formula; case; method; remark; adsorption energy (negative if bound) [eV]
BF3 adsorbed on hydroxylated α-quartz SiO2(0001) with 9.7 geminal OH groups per nm²; coverage 0.70 per nm², intact; r2SCAN+rVV10; this method missed its lab check; -0.66